Formula, Space group, Theory, Average distance from the Na site to its 18 nearest neighbors [Å]
monoclinic NaAgAu₂Se₂, "C2/m, monoclinic", DFT (r2SCAN), 3.892
monoclinic Na₂Li₂SnO₄, "C2/m, monoclinic", DFT (r2SCAN), 3.013